First-principles data

| formula | space group | system | theory | result |
|---|---|---|---|---|
| Hf2PtSe4S2 | No. 156 | - | r²SCAN+D4 | lattice thermal conductivity in r2SCAN with dispersion forces at 300 K in the best direction 26.6 W/(m K); share of the heat-carrying phonons' scattering that is by four-phonon collisions at 300 K by the Boltzmann equation in r2SCAN 7 % |
| RbNaH3 | Pm-3m | - | BEEF-vdW | net magnetic moment 0.20 μB/atom |
| Sn4As3 | No. 166 | - | DFT (PBEsol) | resistivity at 300 K of a square wire 8 nm wide 29.3 μΩ cm |
| BeK2GeSe4 | No. 121 | - | at 0 K, r²SCAN+rVV10 | largest clamped Pockels coefficient r 5.89 pm/V; largest clamped n³r 63.8 pm/V; clamped n³r over the permittivity along the field in the best direction 8.17 pm/V |
| NiWP2 | No. 194 | (10-10) slab, nonmagnetic calculation | r2SCAN meta-GGA | surface energy 1.86 J/m2 |
| BeZn3Li4N4 | No. 215 | - | r2SCAN meta-GGA | least direct gap in r2SCAN, from whose bands the model starts 2.00 eV |
| Pt3Th | No. 221 | - | r2SCAN meta-GGA | lowest plasma frequency of any direction 2.18 eV; highest plasma frequency of any direction 2.18 eV; root-mean-square Fermi velocity 2.79 10⁵ m/s; resistivity times mean free path 59.5 10⁻¹⁶ Ω m²; resistivity times mean free path, along the best axis 59.5 10⁻¹⁶ Ω m²; resistivity times mean free path, along the worst axis 59.5 10⁻¹⁶ Ω m² |
| In2MgF4 | No. 139 | - | r2SCAN meta-GGA | electronic permittivity 4.09; lowest optical vibration -89 cm⁻¹; highest vibration at Γ, with the longitudinal shift 543 cm⁻¹ |
| Os2TaMg | No. 225 | - | r2SCAN meta-GGA | resistivity at 300 K of a square wire 8 nm wide in r2SCAN 26.6 μΩ cm |
| Au2ZnBr3Cl | No. 46 | - | r²SCAN+rVV10 | calculated band gap 2.70 eV |
| TiSr2GeO6 | No. 123 | - | r2SCAN meta-GGA | electronic permittivity 4.79; lowest optical vibration at Γ 109 cm⁻¹; highest vibration at Γ, with the longitudinal shift 798 cm⁻¹; lowest polar vibration 120 cm⁻¹; static birefringence 3.01 |
| TaTlBr5Cl3 | No. 2 | - | r²SCAN, of the electrons alone, at long wavelengths | birefringence 0.476; refractive index 2.166 |